bare TiN(100) versus amorphous SiO2 with 4.1 OH per nm², initial uptake of RuO4 after the inhibitor N,N-dimethylaniline (100 Pa; a layer with a one-molecule gap in each cell wherever it stays), precursor at 10 Pa; transition-state theory on rev-vdW-DF2//r²SCAN+rVV10 (no better than guessing on published processes) (remark: this method missed its lab check on sticking probabilities; first steps on ideal surfaces, not a film's selectivity; one patch of a glass that a learned potential made; the limits are for a further step that takes 1 s or no time; the slab has a lower form; this approach missed its lab check on selectivity); lower limit of log10(uptake rate on TiN(100) / uptake rate on SiO2) at 150 °C: 12.2; lower limit of log10(uptake rate on TiN(100) / uptake rate on SiO2) at 250 °C: 10.7; lower limit of log10(uptake rate on TiN(100) / uptake rate on SiO2) at 350 °C: 9.6; upper limit of lg(R_TiN(100)/R_SiO2) at T = 150 °C: 24.7; upper limit of lg(R_TiN(100)/R_SiO2) at T = 250 °C: 23.1; upper limit of lg(R_TiN(100)/R_SiO2) at T = 350 °C: 21.9